First-principles data

crystal; space group; theory; mean nearest-neighbour distance of Pd [Å]; mean nearest-neighbour distance of Cu [Å]
AlPdCu5La2; Cm, No. 8; r2SCAN meta-GGA; 2.638; 2.492